## Ru/InAs(100)
DFT-r2SCAN results
interfacial energy: 1.24 J/m²

## Sc₃Si₅/ZnS(001)
DFT-r2SCAN results
interfacial energy: -0.810 J/m²

## V₃Ge/Ge(100)
DFT-r2SCAN results
interfacial energy: 1.04 J/m²

## TaSi₂/Ge(100)
DFT-r2SCAN results
interfacial energy: 1.58 J/m²